First-principles data

We ran r²SCAN+rVV10 on CaGeI4 [C2/m] and found that its hole density of states mass is 3.6 m_e, its effective density of valence states at 300 K is 1.7e+20 per cm³ and its distance to the next valence band is 0.57 eV.
We ran r²SCAN+rVV10 on ZnBrF [P21/c] and found that its hole density of states mass is 6.8 m_e, its effective density of valence states at 300 K is 4.4e+20 per cm³ and its distance to the next valence band is 0.00 eV.